Calculated properties

formula	system	functional	remark	result
a-In–Ga–Zn–O with cation ratio In:Ga:Zn = 5:1:6	O atom (of those within 4 Å) whose 1s level changes most at an O vacancy holding one H (charge +1)	LAK on r²SCAN geometries	such values missed their lab check; a learned potential made the glass; some sites include a lasting rearrangement of the glass	size of the quadrupole coupling C_Q of ¹⁷O (mean over 21 sites) 3.13 MHz; size of the quadrupole coupling C_Q of ¹⁷O (lowest of 21 sites) 1.51 MHz; size of the quadrupole coupling C_Q of ¹⁷O (highest of 21 sites) 5.98 MHz; scatter (1σ) of the size of the quadrupole coupling C_Q of ¹⁷O (over 21 sites) 1.24 MHz; size of the quadrupole coupling C_Q of ¹⁷O (mean over the 3 sites where it's bonded to 2 In and 1 Ga) 4.11 MHz; size of the quadrupole coupling C_Q of ¹⁷O (mean over the 3 sites where it's bonded to 2 In and 1 Zn) 4.60 MHz
a-GaZnO (Ga:Zn = 5:1)	hydroxyl's O at an O vacancy holding two H (charge +2)	HSE06 on r²SCAN geometries	such values missed their lab check; a learned potential made the glass	size of the quadrupole coupling C_Q of ¹⁷O (mean over 8 sites) 6.32 MHz; size of the quadrupole coupling C_Q of ¹⁷O (lowest of 8 sites) 3.41 MHz; size of the quadrupole coupling C_Q of ¹⁷O (highest of 8 sites) 8.30 MHz; scatter (1σ) of the size of the quadrupole coupling C_Q of ¹⁷O (over 8 sites) 1.46 MHz
amorphous In-Ga-Zn oxide (In:Ga:Zn = 2:1:2)	hydroxyl's O at interstitial H (charge +1)	HSE06 on r²SCAN geometries	such values missed their lab check; a learned potential made the glass; some sites aren't minima in HSE06; some sites include a lasting rearrangement of the glass	size of the quadrupole coupling C_Q of ¹⁷O (mean over the 6 sites where it's bonded to 2 In and 1 Zn) 4.53 MHz; size of the quadrupole coupling C_Q of ¹⁷O (mean over the 4 sites where it's bonded to 1 In and 1 Zn) 5.64 MHz; size of the quadrupole coupling C_Q of ¹⁷O (mean over the 4 sites where it's bonded to 1 In and 2 Zn) 5.75 MHz
a-InGaO (In:Ga = 1:2)	O atom (of those within 4 Å) whose 1s level changes most at an O vacancy holding one H (charge -1; with two electrons trapped on metals)	HSE06 on r²SCAN geometries	such values missed their lab check; a learned potential made the glass; some sites may ionize in a larger cell; some sites aren't minima in HSE06; some sites include a lasting rearrangement of the glass; most sites are probably less stable than at charge +1	size of the quadrupole coupling C_Q of ¹⁷O (mean over 25 sites) 4.77 MHz; size of the quadrupole coupling C_Q of ¹⁷O (lowest of 25 sites) 1.95 MHz; size of the quadrupole coupling C_Q of ¹⁷O (highest of 25 sites) 6.45 MHz; scatter (1σ) of the size of the quadrupole coupling C_Q of ¹⁷O (over 25 sites) 1.30 MHz; size of the quadrupole coupling C_Q of ¹⁷O (mean over the 5 sites where it's bonded to 3 Ga) 5.34 MHz; size of the quadrupole coupling C_Q of ¹⁷O (mean over the 6 sites where it's bonded to 2 In and 1 Ga) 5.04 MHz
a-In–Ga–Zn–O with cation ratio In:Ga:Zn = 10:1:1	O atom (of those within 4 Å) whose 1s level changes most at an O vacancy (charge 0)	HSE06 on r²SCAN geometries	such values missed their lab check; a learned potential made the glass; some sites may ionize in a larger cell; some sites aren't minima in HSE06; some sites include a lasting rearrangement of the glass	size of the quadrupole coupling C_Q of ¹⁷O (mean over 26 sites) 3.79 MHz; size of the quadrupole coupling C_Q of ¹⁷O (lowest of 26 sites) 1.13 MHz; size of the quadrupole coupling C_Q of ¹⁷O (highest of 26 sites) 6.26 MHz; scatter (1σ) of the size of the quadrupole coupling C_Q of ¹⁷O (over 26 sites) 1.56 MHz; size of the quadrupole coupling C_Q of ¹⁷O (mean over the 4 sites where it's bonded to 2 In and 1 Ga) 5.00 MHz; size of the quadrupole coupling C_Q of ¹⁷O (mean over the 6 sites where it's bonded to 3 In) 5.44 MHz
amorphous In-Ga-Zn oxide (In:Ga:Zn = 2:1:3)	O atom (of those within 4 Å) whose 1s level changes most at an O vacancy (charge 0)	HSE06 on r²SCAN geometries	such values missed their lab check; a learned potential made the glass; some sites may ionize in a larger cell; some sites include a lasting rearrangement of the glass	size of the quadrupole coupling C_Q of ¹⁷O (mean over 27 sites) 3.22 MHz; size of the quadrupole coupling C_Q of ¹⁷O (lowest of 27 sites) 1.69 MHz; size of the quadrupole coupling C_Q of ¹⁷O (highest of 27 sites) 5.84 MHz; scatter (1σ) of the size of the quadrupole coupling C_Q of ¹⁷O (over 27 sites) 1.28 MHz; size of the quadrupole coupling C_Q of ¹⁷O (mean over the 3 sites where it's bonded to 2 In and 1 Ga) 4.05 MHz; size of the quadrupole coupling C_Q of ¹⁷O (mean over the 4 sites where it's bonded to 2 In and 2 Zn) 2.76 MHz
a-In–Ga–Zn–O with cation ratio In:Ga:Zn = 3:1:1	O atom (of those within 4 Å) whose 1s level changes most at an O vacancy holding one H (charge -1; with two electrons trapped on metals)	LAK on r²SCAN geometries	such values missed their lab check; a learned potential made the glass; most sites may ionize in a larger cell; some sites aren't minima in HSE06; some sites include a lasting rearrangement of the glass; most sites are probably less stable than at charge +1	size of the quadrupole coupling C_Q of ¹⁷O (mean over the 4 sites where it's bonded to 3 In) 3.98 MHz; size of the quadrupole coupling C_Q of ¹⁷O (mean over the 3 sites where it's bonded to 3 In and 1 Ga) 2.24 MHz; size of the quadrupole coupling C_Q of ¹⁷O (mean over the 5 sites where it's bonded to 3 In and 1 Zn) 2.44 MHz; size of the quadrupole coupling C_Q of ¹⁷O (mean over the 3 sites where it's bonded to 4 In) 2.13 MHz
amorphous InGaZnO4	O atom (of those within 4 Å) whose 1s level changes most at an O vacancy holding one H (charge -1; with two electrons trapped on metals)	r2SCAN meta-GGA	such values missed their lab check; a learned potential made the glass; most sites may ionize in a larger cell; some sites aren't minima in HSE06; some sites include a lasting rearrangement of the glass; most sites are probably less stable than at charge +1	size of the quadrupole coupling C_Q of ¹⁷O (mean over 66 sites) 3.83 MHz; size of the quadrupole coupling C_Q of ¹⁷O (lowest of 66 sites) 1.22 MHz; size of the quadrupole coupling C_Q of ¹⁷O (highest of 66 sites) 6.32 MHz; scatter (1σ) of the size of the quadrupole coupling C_Q of ¹⁷O (over 66 sites) 1.24 MHz; size of the quadrupole coupling C_Q of ¹⁷O (mean over the 6 sites where it's bonded to 2 Ga and 1 Zn) 4.49 MHz; size of the quadrupole coupling C_Q of ¹⁷O (mean over the 5 sites where it's bonded to 1 Ga and 2 Zn) 3.94 MHz
amorphous In-Zn oxide (In:Zn = 1:5)	O atom (of those within 4 Å) whose 1s level changes most at an O vacancy (charge +2)	r2SCAN meta-GGA	such values missed their lab check; a learned potential made the glass; some sites aren't minima in HSE06; some sites include a lasting rearrangement of the glass	size of the quadrupole coupling C_Q of ¹⁷O (mean over 25 sites) 2.53 MHz; size of the quadrupole coupling C_Q of ¹⁷O (lowest of 25 sites) 1.28 MHz; size of the quadrupole coupling C_Q of ¹⁷O (highest of 25 sites) 5.92 MHz; scatter (1σ) of the size of the quadrupole coupling C_Q of ¹⁷O (over 25 sites) 1.08 MHz; size of the quadrupole coupling C_Q of ¹⁷O (mean over the 3 sites where it's bonded to 2 In and 2 Zn) 3.02 MHz; size of the quadrupole coupling C_Q of ¹⁷O (mean over the 11 sites where it's bonded to 1 In and 3 Zn) 2.56 MHz
amorphous Ga2O3	O atom (of those within 4 Å) whose 1s level changes most at an O vacancy (charge +2)	HSE06 on r²SCAN geometries	such values missed their lab check; a learned potential made the glass; some sites aren't minima in HSE06; some sites include a lasting rearrangement of the glass	size of the quadrupole coupling C_Q of ¹⁷O (mean over 39 sites) 5.73 MHz; size of the quadrupole coupling C_Q of ¹⁷O (lowest of 39 sites) 3.66 MHz; size of the quadrupole coupling C_Q of ¹⁷O (highest of 39 sites) 7.75 MHz; scatter (1σ) of the size of the quadrupole coupling C_Q of ¹⁷O (over 39 sites) 1.10 MHz; size of the quadrupole coupling C_Q of ¹⁷O (mean over the 34 sites where it's bonded to 3 Ga) 5.91 MHz; size of the quadrupole coupling C_Q of ¹⁷O (mean over the 3 sites where it's bonded to 4 Ga) 3.91 MHz